Computed values

| Crystal | Space group | Case | Method | Remark | Highest zone-center phonon frequency [cm-1] |
|---|---|---|---|---|---|
| LiNaSO4 | I-4 | - | DFT-PBEsol | without LO-TO splitting | 1094 |
| SrPdBr6 | R-3m | - | rev-vdW-DF2 | without LO-TO splitting | 233 |
| GeSi7 | Pmm2 | - | DFT-PBEsol | without LO-TO splitting | 501 |
| Sc6CuAuIn4 | I4/mmm | +3% biaxial strain in the (001) plane | DFT-r2SCAN | without LO-TO splitting | 236 |
| TaTiSi2P2 | P4mm | - | DFT-PBEsol | without LO-TO splitting | 475 |
| Cd3ZnO4 | P-43m | - | DFT-r2SCAN | without LO-TO splitting | 507 |
| HfPt2Si2 | I4/mmm | - | DFT (LDA) | without LO-TO splitting | 592 |
| CaCd2ZnTe4 | R3m | - | PET-OMat-S+D3(BJ) (machine-learned potential) | without LO-TO splitting | 232 |
| CoIn2 | I4/mcm | - | SevenNet-0 (machine-learned potential) | without LO-TO splitting | 213 |
| MgGeN2 | R3m | +1% uniaxial strain along [0001], other dimensions held | DFT-r2SCAN | without LO-TO splitting | 829 |
| AuAg2Sn2Sb | R-3m | - | DFT-PBEsol | without LO-TO splitting | 158 |
| TaB2 | P63/mmc | - | DFT-PBEsol | without LO-TO splitting | 893 |
| AgNa2LaI6 | R3 | - | SevenNet-l3i5+D3(BJ) (machine-learned potential) | without LO-TO splitting | 145 |
| ZnHg2Te3 | I-4m2 | - | DFT-r2SCAN | without LO-TO splitting | 169 |
| KInCl2 | R-3m | - | PBEsol+D3(BJ) | doubtful: it relaxed to a cell whose proportions differ from the given one's by over 8%; without LO-TO splitting | 231 |
| NiAg5 | Cmmm | +1.5% biaxial strain in the (001) plane | MACE-MPA-0 (machine-learned potential) | without LO-TO splitting | 161 |